Simulation summary

According to HSE, NbNi₂Se₂Te (space group P2₁/m) has a calculated band-gap energy of 0.00 eV.
According to HSE, Tl2Mo7O22 (space group C2/c) has a calculated band-gap energy of 3.73 eV.
According to HSE, LaN₆Na₃U₂ (space group C2/m) has a calculated band-gap energy of 2.26 eV.
According to HSE, GeIn₄S₄ (space group Pa3̄) has a calculated band-gap energy of 2.02 eV.
At the HSE level, Rb3MgNi2F9 (space group P-3m1) shows a calculated band-gap energy of 6.40 eV.
At the HSE level, (AsCl3)3(Cl2) (space group Cm) shows a calculated band-gap energy of 3.84 eV.
According to HSE, BaF₇MgMo (space group P2₁/c) has a calculated band-gap energy of 4.60 eV.
At the HSE level, LiCeClF4 (space group C2/m) shows a calculated band-gap energy of 2.47 eV.